Simulation summary

Compound	Space group	Case	Method	Remark	Result
otherwise passivated Si(110):H surface	-	reaction Si2H5* + H* → SiH2* + SiH4(g) (elimination from an adsorbed fragment; the group's SiH3 leaves with the other site's H, and its Si atom bonds to that site) at two bonded surface atoms (Si-Si2H5 and Si-H), 1.25 nm² surface cell	r2SCAN+rVV10	its k-points omit Γ, so the gap may be too wide	vacuum-referenced LUMO level of the slab after the step and desorption of any gaseous product -3.18 eV
InAl7N8	Cm	Gd on Al's site, an ordered alloy, on the 2a site with 4 N neighbours at a mean 1.91 Å	r2SCAN with HSE06 band edges	-	q<sub>max</sub> (stable charge states) 1 e; lower end of the stable charge-state range 0.00 e